tetragonal Ge2O8ScTa in I-4, tetragonal, neutral vacant Ge site (VGe) (site 2 of 2), 24-site supercell by PBEsol+SOC → total magnetic moment per cell 3.999 μB, maximum local spin moment 0.629 μB, maximum absolute site-resolved orbital moment m_orb 0.006 μB
inverse Heusler CoGeMn2, Co-site Cu (CuCo), site fraction 1/8 by PET-OMat-S (machine-learned potential) → ΔE_sub 1.09 eV
rhombohedral CdMg3O7Zn3 in R3m, rhombohedral, neutral Mg antisite on the Zn site (MgZn) (site 1 of 3), 42-site supercell by HSE06 → calculated widest DOS gap near the Fermi level EF 2.163 eV, calculated HOMO-LUMO gap 2.163 eV
hexagonal Mo3Se6Te2W in P-6m2, hexagonal by HSE06 → calculated widest DOS gap near the Fermi level EF 0.984 eV, calculated HOMO-LUMO gap 0.984 eV